vdW-DF3-opt1 run on CsIBr2 in R-3m, (11-20) surface, 9.6 Å film finished: specific surface energy = 0.18 J m-2
r2SCAN run on HfIrCuAl in F-43m, (110) surface, 11.0 Å film finished: work function = 4.18 eV
r2SCAN+rVV10 run on Y3NbFe8 in Cm, neutral Nb-on-Fe antisite (site 1 of 4), 36-atom cell, from the pure elements (remark: doubtful: it includes the strain energy of another functional's geometry) finished: formation energy = 0.57 eV
PBEsol run on monoclinic Ir4Co in C2/m, No. 12, neutral Co-on-Ir antisite defect (CoIr), cobalt-rich, 30 atoms/cell (remark: doubtful: it relaxed to a cell whose proportions differ from the given one's by over 8%) finished: formation energy = 0.18 eV
PET-OMat-S (machine-learned potential) run on tetragonal YScTe in P4/nmm, No. 129 finished: formation energy per atom = -0.91 eV atom⁻¹
PBEsol run on hexagonal La2Cu6P3 in P-62m, No. 189 finished: average volume per atom = 15.9 Å³ per atom
PBEsol run on hexagonal Zr3Ti2Sb3 in P63/mcm, No. 193, vanadium on the Ti site, 1/8 substitution finished: substitutional energy = 0.94 eV
TM run on orthorhombic VS in Pnma, No. 62 finished: mean density of states in a window of roughly ±0.2 eV centred on EF = 0.895 states/eV per atom
r2SCAN+rVV10 run on MnFe2Ni2 in R-3m finished: average volume per atom = 11.8 Å³ per atom
MS1 run on tetragonal Rb2N3I (100) surface in P4/mbm, No. 127, 9.3 Å thick finished: electron affinity (EA) = 0.95 eV
vdW-DF-cx run on tetragonal VPt4 in I4/m, No. 87 finished: mean density of states in a window of roughly ±0.2 eV centred on EF = 1.238 states/eV per atom
PET-OMat-S (machine-learned potential) run on tetragonal SrMoNiP2 in I-4m2, No. 119 finished: bulk modulus = 81 GPa